First-principles data

a-InGaZnO4 at a low density of 5.24 g/cm³, O atom (bonded to 3 In; to 4 In without the defect; 3.00 Å from the defect) at an O vacancy holding one H (charge -1; as H on metal; the missing O was bonded to 2 In and 1 Ga; nearest metals In at 1.6 Å, In at 2.0 Å, In at 2.9 Å, In at 3.5 Å and Ga at 3.5 Å) | r²SCAN (remark: not checked against measurements; a learned potential made the glass; metals trap two of the electrons, and in HSE06 such forms are almost never as stable as charge +1; without the cell's charged background, about 0.2 eV higher per unit of positive charge; with the core hole its sign may differ) | initial-state O 1s binding-energy shift (relative to its element's mean in the defect-free film) -0.35 eV | initial-state O 1s binding-energy shift (relative to the same atom without the defect) -0.35 eV